Calculated properties

Ba2MnZn2As2O2 [I4/mmm], (001) biaxial strain, ε = -0.5% by r²SCAN+rVV10 → net magnetization 0.5 μ_B/atom
Ba-Au-Sn compound Ba2Au2Sn [Immm], +3% biaxial strain in (100), no Poisson relaxation by DFT-PBEsol → frequency of the lowest Γ-point optical mode (negative values denote imaginary frequencies) 49.42 cm-1
Mg2Mn2SeTe3 [P-4m2] by DFT-r2SCAN (remark: not the ground state) → enthalpy of formation -0.9 eV atom⁻¹
strontium manganese oxide (Sr2MnO3) [Immm], ε = +1% along [010], all other strain components zero by DFT-HSE06 (remark: doubtful: the k-mesh, or the interpolation on it, may be too coarse) → net magnetization 0.6 μ_B/atom